When IrMnLiO6 (space group P312) is calculated with DFT (r2SCAN) (remark: doubtful), the lattice parameter a is 4.984 Å, the lattice constant c is 4.423 Å, the density ρ is 6.109 g/cm^3 and the mean nearest-neighbour (NN) spacing is 1.913 Å.